crystal	symmetry	case	functional	calculated electronic band gap [eV]
ordered K$_{0.5}$Rb$_{0.5}$BrF	Cmmm, orthorhombic	1:1 superlattice	HSE06 hybrid DFT	3.52
TaRu	P4/nmm, tetragonal	-	HSE06 hybrid DFT	0.00
LaLuK$_2$F$_8$	P4/mmm, tetragonal	1:1 superlattice	HSE03	8.28
Ru2BC	P-6m2	1 + 1 superlattice	HSE06 hybrid DFT	0.00